DFT results

[r2SCAN ΔSCF on r2SCAN+rVV10 geometries] bare NiSi(010), in the setting Pnma, whose b is the shortest axis, surface Ni atom (bonded to 4 Si, and to I and Hf of the adsorbate; 0.2 Å above the adsorbate-free surface's top heavy atom) beside reacted HfI4 (split into HfI2 (on Ni and Si), I (on Ni) and I (on Si)), coverage 0.89 per nm² (remark: its lab check passed, but had no case like this; the thin slab distorts; the surface is metastable, as it has a lower form; its calibration, in a metal, may not carry over; other products may be lower): core-level Ni 2p3/2 binding energy (from the Fermi level, calibrated to one measured line) = 853.02 eV